Computed values

gas-phase dissociation Rh(Me-amd)(C2H4)2 → Rh(Me-amd)(C2H4) + C2H4, Me-amd: N,N'-dimethylacetamidinato by ωB97M-V//ωB97X-D3(BJ) (remark: not checked against measurements) -> bond dissociation energy (BDE) at 0 K 1.48 eV
hydrogen interstitial defect in a-In-Zn-O, In/Zn = 1/5, 150-atom sample no. 5 by HISS (remark: a learned potential made the glass; the activation energy is too high, to judge by measurements) -> macroscopic migration barrier, highest saddle on the easiest long-range path minus deepest-site energy, q = +1 1.32 eV
wurtzite BeO with Mg on 50% of the cation sites, stress-free, one quasi-random Be24Mg24O48 cell by DFT-LDA (remark: not checked against measurements) -> basal-plane static dielectric constant at fixed strain 7.59, static k value along c at fixed strain 9.73, in-plane optical dielectric constant (perpendicular to c) 3.08, optical dielectric constant along the c-axis 3.12
beta-Ga2O3 [C2/m], Ag on Ga's site, on the Ga site with 6 O neighbours at a mean 2.00 Å, net spin 1 μB at charge -1 and 0 μB at charge -2 by HISS (remark: the host also self-traps holes; such values missed their lab check) -> vertical optical emission energy, defect to valence band, charge -2 before capture 2.62 eV
the Σ21 (4-21)[11-2] symmetric tilt grain boundary in fluorite NiSi2 by LAK + Landauer transport (remark: the same calculation in r2SCAN missed its lab check on pure metals' clean boundaries) -> RA product 3.79 fΩ m², mean probability of electron backscattering at the interface 66.5 %, area-normalized Landauer conductance 0.1753 ×10¹⁵ S/m²
hydrogenated amorphous silicon nitride (SiN:H) with 20% H (modelled as Si44N62H26), one Ar atom, at one cell's bottleneck, in a ring of 8 Si and 8 N atoms, centred 1.36 Å from the nearest atom of the undisturbed glass, closest contact Ar to H 2.22 Å by r2SCAN+rVV10 (remark: the glass is a bond-switching model) -> hop length 4.6 Å, maximum net displacement of a glass atom in the jump over the barrier 0.4 Å, hopping barrier for that one jump from its shallower minimum, using coarser settings 1.64 eV, energy barrier for that single jump from its lower-energy side at coarser settings 2.44 eV
gaseous WO2I⁺, singlet, cation of: iododioxotungsten by ωB97X-D3(BJ) -> W–O interatomic distance (central atom to ligand) 1.668 Å, W-I internuclear distance 2.509 Å, minimum bond angle θ(I–W–O) 106 degrees, largest ∠I–W–O 107 degrees, oxygen–tungsten–oxygen angle 105 degrees
orthorhombic Pca2_1 ZrO2 with La and Y on 3.12% and 3.12% of the cation sites and compensating V_O on 1.56% of the O sites, stress-free, one quasi-random Zr30LaYO63 cell, uniform polarization reversal through the tetragonal structure by DFT-LDA (remark: the same calculation in r2SCAN+rVV10 missed its lab check; real films switch at far lower fields) -> intrinsic coercive field from the maximum slope of the switching path, forward 9.1 MV/cm, E_c (intrinsic, max. path slope, backward) 7.2 MV/cm